Computed values

NbTa3Ti4Gd4Ca4O28 (P2/m, monoclinic) | DFT-r2SCAN | calculated band gap 3.29 eV
CaGaC3 (R-3m) | DFT-r2SCAN | K_0 115 GPa
HfB2O5 (P1, triclinic), temperature: 300 | Boltzmann equation in the hybrid HSE06 | direction-averaged lattice thermal conductivity κ_lat at 300 K from the HSE06 phonon BTE 20.96 W/mK | smallest eigenvalue of the HSE06 κ_l tensor at 300 K 17.7 W/mK | max-to-min anisotropy ratio of the phonon thermal conductivity at 300 K from HSE06 BTE calculations 1.35 | mode-averaged relative phonon linewidth ⟨Γ/ω⟩ (HSE06 + BTE, 300 K) 0.93 % | ratio of coherences' conductivity κ_C to total lattice thermal conductivity at 300 K (Boltzmann equation, HSE06) 0.81 %
NbBa2TlO6(3 0 1) surface (I4/m, tetragonal) | DFT-r2SCAN | specific surface energy 1.04 J m-2
Zr2Ge (I4/mcm) | DFT-PBEsol | ρ_ph(300 K) along the most conductive axis 11.79 micro-ohm cm | ratio of the resistivity along the least conductive direction to that along the most conductive 2.64 | ρ_ph(77 K) from Ziman's resistivity formula 2.74 micro-ohm cm | relative temperature coefficient of the electron-phonon resistivity, d(ln ρ)/dT, at 300 K 0.368 % per K | electron mean free time in the Drude model at 300 K 18.0 fs | unscreened plasma energy ħω_p calculated with the PBEsol functional 3.68 eV
SrCs3SiSe2S2I (P2_1/c, monoclinic) | DFT-HSE06 | calculated smallest direct gap 3.82 eV | calculated electronic band gap E_g with SOC included 3.75 eV
Ti2Tl6O6S (Pmmn, orthorhombic) | r2SCAN+rVV10 | density ρ 7.32 g cm⁻³ | energy above the lowest-energy combination of other phases 29 meV/atom | cohesive energy E_c 4.67 eV per atom
ZnB2Se4 (I-4, tetragonal) | r2SCAN+rVV10 | net magnetic moment μ 0.00 Bohr magnetons per atom
LaGd4Y3O8Te2F4 (P4mm) | DFT-r2SCAN | K_0 102 GPa
SnPbPd6 (P4/mmm, tetragonal) | DFT-r2SCAN | ΔH_f -0.41 eV per atom
WMg3O5 (C2/m, monoclinic) | r2SCAN+U | largest atom-resolved magnetic moment 0.93 μB | volume magnetization μ_0M 0.00 T | energy advantage of parallel spin alignment over the best alternative arrangement -3 meV per magnetic atom
In3O2 (R-3m, rhombohedral) | DFT-r2SCAN | ΔH_f -1.19 eV per atom